DFT results

GeSnPCl (R3m, rhombohedral), (11-20) facet, slab thickness = 3.9 Å; PET-OMAD-S (machine-learned potential); γ_surf 0.33 J m⁻²
PtTiSi (F-43m, cubic), (110) facet, slab thickness = 10.4 Å; PBE; electron affinity χ 4.05 eV
In3AlGaP5 (Cm); r2SCAN; theoretical VBM–CBM gap 1.37 eV
Ru2GeSi (P2_1, monoclinic), (001) facet, slab thickness = 4.8 Å; HSE03; E_vac − EF 4.80 eV